DFT results

| crystal | case | theory | remark | result |
|---|---|---|---|---|
| organosilicate glass (SiCOH) with two methyl groups to three Si (modelled as Si27C18O45H54) | one NO molecule, at one cell's bottleneck, centred 1.87 Å from the nearest atom of the undisturbed glass, closest contact O to H 2.32 Å | PBE0-D3(BJ) on r2SCAN+rVV10 geometries | not checked against measurements; the glass is a bond-switching model; the search can miss sites where the gas takes an electron or reacts | percolation barrier for permeation through the glass, measured from the free gas 0.41 eV; overall diffusion barrier along the optimal minimum-energy path (MEP) through the glass, referenced to the lowest-energy site 0.59 eV |
| gas-phase reaction W(CO)5(SMe2) → W(CO)5 + Me2S | - | PBE0-D3(BJ) | this method missed its lab check | bond strength as the dissociation enthalpy at T = 298 K 159.6 kJ/mol; ΔrS(298 K, 1 bar) 165 J/(mol K) |
| neutral Br atom interacting with a neutral La atom in vacuum | energies in the center-of-mass system, collision at zero impact parameter, lowest state found | scalar-relativistic MP2 | not checked against measurements | closest-approach distance at 1000 eV 0.691 angstrom; closest-approach distance at 3000 eV 0.4863 angstrom |
| the gas-phase dissociation AlCpCl → AlCl + Cp | - | ωB97M-V//ωB97X-D3(BJ) | not checked against measurements | bond dissociation energy at 0 K 1.45 eV |
| an isolated pair of neutral F and Cr atoms | lowest electronic state found, relative to the separate atoms | scalar-relativistic CCSD(T) | not checked against measurements; less sure, as one determinant describes the pair poorly | interaction potential at an internuclear distance of 0.2 Å 4407.7 eV |
| OH⁻-induced splitting of GeH(SiH$_{3}$)F-SiH$_{3}$ (SiGe model cluster) at its Ge–Si bond under aqueous conditions | associative pathway, 3 additional explicit waters, etchant concentration 1 mol/L | r2SCAN-D4/SMD//B3LYP-D4 | this method missed its lab check; no saddle was found, so a constrained structure stands in for it | Gibbs energy of the second transition state relative to the separated reactants (Ge-O forms and Ge-Si breaks, 25 °C) 147.2 kJ/mol |
| wurtzite-structure GaN with 8.33% of its cation sites occupied by Lu | (0001) thin film under -2% biaxial strain, one quasirandom Ga$_{44}$Lu$_{4}$N$_{48}$ supercell | r2SCAN | not checked against measurements | ε$_{⊥}$(0) relative to c at fixed strain 9.42; clamped static relative permittivity along the c axis 10.80 |
| an isolated pair of neutral Rb and Pb atoms | lowest electronic state found, head-on collision, by centre-of-mass energy | scalar-relativistic LDA | not checked against measurements; lacks spin-orbit coupling, which matters here | closest-approach distance at 1 eV 2.383 angstrom; closest-approach distance at 3 eV 2.181 angstrom; closest-approach distance at 10 eV 1.877 angstrom; closest-approach distance at 30 eV 1.575 angstrom; closest-approach distance at 100 eV 1.249 angstrom |